formula & symmetry & functional & formation energy per atom [eV/atom] \\
\hline
Ruddlesden-Popper Ba$_3$Zr$_2$S$_7$ & P4$_2$/mnm & r2SCAN meta-GGA & -2.20 \\
YAu$_3$ & Pmmn & revTPSS & -0.69 \\